Formula, System, Method, Onsite force constant Φii of the cobalt atom along any direction [eV/Å²]
germanium (Ge), "Coᵢ, charge state +1, 2 unpaired electrons", hybrid DFT (HSE06), 3.4